Q: What does DFT (r2SCAN) give for an extra oxygen atom in an interstitial position near the SiO₂/SiC(11-20) boundary (4H polytype) (1.0 Å past interface 2 into the amorphous SiO₂, for q = +2 bound to 2 Si, for q = -2 bound to 2 Si, E_F at the 4H-SiC valence-band edge, reference O₂ molecules) (remark: one site in one model; its rebonding leaves an atom further out short of a bond; not checked against measurements)?
A: The defect formation energy in charge state -1 is 1.56 eV and the defect formation energy in charge state -2 is 3.02 eV.

Q: What does rev-vdW-DF2 give for OH adsorbed on the Mo(321) surface precovered with 3.0 × 10^14 (CH₃)₃CN/cm² (surface cell area 1.67 nm²) (remark: this method missed its lab check on clean surfaces; the layer has a lower arrangement that the search missed; the search may have missed a lower arrangement of the layer)?
A: The E_f (vs. H₂O(g), H₂(g)) is -1.64 eV.

Task: estimate the rev-vdW-DF2 result for the Rh-precovered (15.8 adatoms/nm²) mixed Al/Rh termination of RhAl(110) with one H adatom added (surface cell area 1.01 nm²) (remark: this method missed its lab check on clean surfaces).
Answer: formation energy w.r.t. H₂ gas -0.64 eV and ΔE_ads relative to the clean surface (positive = weaker adsorption) -0.15 eV

Task: estimate the DFT (r2SCAN) result for interstitial oxygen near the interface of SiO₂ on Si₃N₄ (5.8 Å into the amorphous SiO2 from interface 1, bonded to 1 O + 1 Si at charge 0, bonded to 2 Si at charge -2, Fermi level at the VBM of amorphous Si3N4, against O2 molecules) (remark: one site in one model; its depth differs with its charge; not checked against measurements).
Answer: defect formation energy in charge state -1 2.12 eV